According to r2SCAN, Bi2CuTaO6 in P21/c has an electrons per atom (filled shells, Bi 6s) of 1.7, a band centre from the valence band top (filled shells, Bi 6s) of -9.55 eV, an electrons per atom (filled shells, Bi 6p) of 1.3, a band centre from the valence band top (filled shells, Bi 6p) of -5.36 eV, an electrons per atom (filled shells, Cu 3d) of 9.7 and a band centre from the valence band top (filled shells, Cu 3d) of -1.14 eV.
According to r2SCAN, Ba2Pd5Ge3 in Ibam has an electrons per atom (filled shells, Ge 4p) of 2.9 and a band centre from the Fermi level (filled shells, Ge 4p) of -3.08 eV.
At the r²SCAN+rVV10 level, Y7SbSe5 in Cmcm shows an electrons per atom (filled shells, Y 4d) of 2.2, an electrons per atom (filled shells, Sb 5s) of 1.5, a band centre from the Fermi level (filled shells, Sb 5s) of -9.95 eV, an electrons per atom (filled shells, Sb 5p) of 3.8, a band centre from the Fermi level (filled shells, Sb 5p) of -3.19 eV and an electrons per atom (filled shells, Se 4p) of 4.6.
At the r2SCAN level, Mn3Fe4 in I4/mmm shows an electrons per atom (filled shells, Mn 3d) of 5.7, a band centre from the Fermi level (filled shells, Mn 3d) of -2.68 eV, an electrons per atom (filled shells, Fe 3d) of 6.8 and a band centre from the Fermi level (filled shells, Fe 3d) of -2.46 eV.
At the r2SCAN level, ordered Zr0.5Ti0.5Fe in P4/mmm shows an electrons per atom (filled shells, Zr 4d) of 3.3, a band centre from the Fermi level (filled shells, Zr 4d) of -2.23 eV, an electrons per atom (filled shells, Ti 3d) of 2.9, a band centre from the Fermi level (filled shells, Ti 3d) of -1.64 eV, an electrons per atom (filled shells, Fe 3d) of 6.9 and a band centre from the Fermi level (filled shells, Fe 3d) of -1.95 eV.
At the r2SCAN level, KYGe2O6 in C2/c shows an electrons per atom (filled shells, Ge 4p) of 1.0, a band centre from the valence band top (filled shells, Ge 4p) of -3.57 eV, an electrons per atom (filled shells, O 2p) of 5.0 and a band centre from the valence band top (filled shells, O 2p) of -1.78 eV.
At the r2SCAN level, Ni6B2As in Immm shows an electrons per atom (filled shells, Ni 3d) of 8.8, a band centre from the Fermi level (filled shells, Ni 3d) of -2.32 eV, an electrons per atom (filled shells, B 2p) of 2.8, a band centre from the Fermi level (filled shells, B 2p) of -5.47 eV, an electrons per atom (filled shells, As 4s) of 1.6 and a band centre from the Fermi level (filled shells, As 4s) of -13.22 eV.
According to r²SCAN+rVV10, ZrGeTe3Se in Cmc21 has an electrons per atom (filled shells, Zr 4d) of 3.0, a band centre from the valence band top (filled shells, Zr 4d) of -2.56 eV, an electrons per atom (filled shells, Ge 4s) of 1.6, a band centre from the valence band top (filled shells, Ge 4s) of -8.05 eV, an electrons per atom (filled shells, Ge 4p) of 2.3 and an electrons per atom (filled shells, Te 5s) of 1.8.
According to r²SCAN+rVV10, C16H15F6N2P in P-1 has an electrons per atom (filled shells, C 2p) of 2.8, a band centre from the valence band top (filled shells, C 2p) of -4.34 eV, an electrons per atom (filled shells, H 1s) of 0.7, a band centre from the valence band top (filled shells, H 1s) of -5.55 eV, an electrons per atom (filled shells, P 3p) of 0.8 and a band centre from the valence band top (filled shells, P 3p) of -7.75 eV.
According to r2SCAN, YRhIrB2 in I-4m2 has an electrons per atom (filled shells, B 2p) of 2.5 and a band centre from the Fermi level (filled shells, B 2p) of -4.08 eV.
According to r²SCAN+rVV10, Au2PoS in Cm has an electrons per atom (filled shells, Au 5d) of 9.5, a band centre from the Fermi level (filled shells, Au 5d) of -4.17 eV, an electrons per atom (filled shells, Po 6p) of 4.0, a band centre from the Fermi level (filled shells, Po 6p) of -3.42 eV, an electrons per atom (filled shells, S 3p) of 4.7 and a band centre from the Fermi level (filled shells, S 3p) of -3.68 eV.
At the r²SCAN+U level, Ag2CuZnF6 in P21/c shows an electrons per atom (filled shells, Ag 4d) of 10, a band centre from the valence band top (filled shells, Ag 4d) of -0.53 eV, an electrons per atom (filled shells, Cu 3d) of 9.1, a band centre from the valence band top (filled shells, Cu 3d) of -3.57 eV, an electrons per atom (filled shells, Zn 3d) of 9.9 and a band centre from the valence band top (filled shells, Zn 3d) of -4.03 eV.